Within r2SCAN+rVV10, a free-standing (010) slab of nonpolar orthorhombic (Pbcn) Hf0.5Zr0.5O2 with 8 cation layers (indexed with a = 4.9 Å, b = 5.7 Å, c = 5.2 Å, alternating Hf/Zr layers, no adsorbates) (remark: not checked against measurements) is found to have an average bond distance in metal layer 1 counting from the face with the higher vacuum energy of 2.042 Å, an average bond distance in metal layer 2 counting from the face with the higher vacuum energy of 2.087 Å, an average bond distance in metal layer 3 counting from the face with the higher vacuum energy of 2.089 Å, an average bond distance in metal layer 4 counting from the face with the higher vacuum energy of 2.089 Å, an average bond distance in metal layer 5 counting from the face with the higher vacuum energy of 2.089 Å and an average bond distance in metal layer 6 counting from the face with the higher vacuum energy of 2.089 Å.